Formula, Case, Functional, Remark, Si 2p binding energy shift relative to the average inside the Si layer [eV], "ΔE_B(Si 2p, initial state) relative to the Si interior mean [eV]", Final-state term of ΔE_B(Si 2p) relative to the mean line in the Si interior [eV]
SiO₂/Si(001) system with nitrogen incorporation, "Si atom (bonded to 2 O at 1.61 to 1.66 Å, 1 N at 1.74 Å and 1 Si at 2.36 Å; 1.1 Å into the amorphous SiO2 from the interface) in a stack", PBEsol ΔSCF on HSE06 geometries, atoms' shifts narrowly missed their lab check; one small model of the interface; the frozen core made Si's shifts 12% too large in test molecules; includes this model's interface dipole, 2.28, 1.11, 1.17